Computed values

Bi<sub>3</sub>CrS<sub>2</sub>Se<sub>6</sub> (C2/m, No. 12) by r²SCAN+rVV10 → E<sub>f</sub> -0.29 eV/atom
CdMg4SeTe4 (Imm2) by DFT-LDA → E<sub>f</sub> -0.78 eV/atom
ErISe (Pmmn, No. 59) by MS-B86bl (remark: not the ground state; doubtful: it includes the strain energy of another functional's geometry) → E<sub>f</sub> -1.69 eV/atom
MnFe7 (Im-3m) by DFT (PBEsol) → E<sub>f</sub> 0.04 eV/atom
AlSbSe (P2<sub>1</sub>/m, No. 11) by r²SCAN+D3(BJ) → E<sub>f</sub> -0.54 eV/atom
Al<sub>4</sub>B<sub>2</sub>P<sub>3</sub>Sb<sub>3</sub> (P-4m2, No. 115) by DFT (PBEsol) → E<sub>f</sub> 0.03 eV/atom
intermetallic Fe<sub>7</sub>Ru<sub>3</sub>PdNi<sub>3</sub> (P4mm, No. 99) by r2SCAN meta-GGA (remark: doubtful) → E<sub>f</sub> 0.06 eV/atom
intermetallic MgZrRuRh (P-42m, No. 111) by MACE-MPA-0 (machine-learned potential) → E<sub>f</sub> -0.55 eV/atom